Calculated properties

Calculations on a top Al atom (originally bonded to 5 F) carrying 1 tfac (the surface has 1 F fewer; tfac = trifluoroacetylacetonate) on α-AlF3(01-12) at its fivefold site (1.92 nm² cell) with r2SCAN+rVV10 yield a Bader charge of the Al atom of 2.66 e, a total Bader charge of the ligands of -0.83 e, an outward displacement of the Al atom of 0.18 Å, a length of the Al atom's shortest bond to the surface of 1.79 Å and a number of the Al atom's remaining bonds to the surface of 5.